DFT results

Q: What does LDA (VWN) give for tetragonal Ru2ZrHfSb2 [P-4m2] (remark: doubtful: it includes the strain energy of another functional's geometry)?
A: The ΔH_mix relative to HfRuSb (F-43m) and ZrRuSb (F-43m) is -0.382 meV atom⁻¹.